compound, space group, case, functional, remark, net magnetic moment μ [Bohr magnetons per atom]
2H-VS2, #194, "two-dimensional structure, 1 layer", r²SCAN+rVV10, -, 0.33
trigonal RbLiRuF6, #149, "(11-20) facet, 5.3 Å film", PBEsol, -, 0.44
monoclinic Cr2AsPS8, #8, -, rVV10, -, 0.50
tetragonal MnCu3Al4, #123, "(110) facet, 6.2 Å film", HSE06, -, 0.45
orthorhombic Zr3TiVN5, #44, "(010) facet, 4.4 Å film", PBEsol, not the ground state, 0.12
CaVAs2O8, C2/m, "(100) surface, 12.0 Å film", HSE06, -, 0.03
orthorhombic Cs2IrOCl5, #63, -, HISS, -, 0.22
rhombohedral LiOsF6, #148, -, r²SCAN+rVV10, doubtful: it relaxed to a cell whose proportions differ from the given one's by over 8%, 0.38
Sc5Co4Ga, P4/mmm, "(110) surface, 8.8 Å film", HSE06, -, 0.20
tetragonal IrCoGe2, #123, "(110) facet, 6.2 Å film", vdW-DF2, -, 0.14
hexagonal TaCrAlC, #187, "(11-20) facet, 6.0 Å film", HSE06, -, 0.63
tetragonal Ba2CuGe2O7, #113, "(100) facet, 4.2 Å film", PBEsol, -, 0.08
trigonal RbMgCrBr6, #149, "(11-20) facet, 10.0 Å film", HSE06, -, 0.33
tetragonal Rh8Co, #139, -, HSE06, not the ground state; doubtful, 0.76
monoclinic Pt4Ni5, #12, "(110) facet, 10.0 Å film", r²SCAN, -, 0.71
half-Heusler ErNiSb, #216, -, PBEsol+SOC, -, 0.89
β-Ni2P2O7, -, "(110) facet, 9.9 Å film", HSE06, not the ground state, 0.36
tetragonal FePt4, #87, -, HSE06, -, 1.04
tetragonal Co2PdNi, #119, "(100) facet, 7.3 Å film", r²SCAN, -, 1.28
tetragonal Co2ZnAl3, #123, -, N12, -, 0.10
TaRh3, -, "(0001) film, about 11 Å thick, with Co for the outermost Rh", HSE06, -, 0.39
monoclinic Na2UO3, #12, -, PBEsol, -, 0.33
orthorhombic Ca2VO4, #55, -, TASK, -, 0.14
rhombohedral MnPdS2, #166, "(11-20) facet, 4.7 Å film", r²SCAN, -, 0.94
rhombohedral Cu2MoCl6, #148, "two-dimensional structure, 1 layer", r²SCAN+D3(BJ), -, 0.22
rhombohedral Cr2GaC, #166, -, PBEsol, -, 0.37
orthorhombic Hf6VZn5, #65, -, r²SCAN, -, 0.15
monoclinic Co2Pt2Ni3, #12, -, HSE06, "doubtful: the run may have ended in a false, metastable or unconverged electronic or spin state", 0.99
monoclinic MnAg4Au4Cu2, #8, -, HSE06, -, 0.41
orthorhombic Ca4CuAg3Co2O4S4, #21, -, PBEsol, doubtful, 0.21
cubic LaFeF6, #225, "(001) facet, 4.3 Å film", HSE12, -, 0.62
CoNi2, -, "(0001)-cut slab, about 12 Å thick ({111} on the underlying cubic axes), with Pt for the outermost Ni", PBEsol+SOC, -, 0.87